Calculated properties

LDA gives GaB₃P₄ (space group P4̄3m) a hardness (Vickers, empirical estimate) of 17.79 GPa, a polycrystalline P-wave velocity of 9.213 km s⁻¹, a v_t (polycrystal) of 5.770 km s⁻¹ and a θ_D^el of 799.4 K.